DFT results

1. HfNb2TiO8 [Pm, #6], N_O (site 1 of 8), 1/16 substitution: DFT (r2SCAN) substitution energy E_sub 2.12 eV
2. K2MnF6 [Fm-3m, #225], Sr_K, 1/8 substitution: r2SCAN+rVV10 substitution energy E_sub -2.62 eV
3. Nb2Cu3Al [P6_3/mmc, #194], Hf_Nb, 1/12 substitution: BLYP (remark: doubtful: it includes the strain energy of another functional's geometry) substitution energy E_sub -0.37 eV
4. YRuGa5 [P4/mmm, #123], Ag_Ru, 1/4 substitution: r2SCAN-L (remark: doubtful: it includes the strain energy of another functional's geometry) substitution energy E_sub 1.60 eV
5. RuAl6 [Cmcm, #63], Sb_Al (site 3 of 3), 1/24 substitution: DFT-PBEsol substitution energy E_sub 1.40 eV
6. Ga2Se2Te [I41md], Bi substituting for Te, 1 in 6: hybrid DFT (HSE06) substitution energy E_sub 1.30 eV
7. Hf6FeIn2 [P-62m, #189], Ag_In, 1/6 substitution: PET-OMat-S (machine-learned potential) substitution energy E_sub 0.72 eV
8. CdCN2 [R-3m], Pt substituting for Cd, 1 in 16: DFT-PBEsol substitution energy E_sub 3.05 eV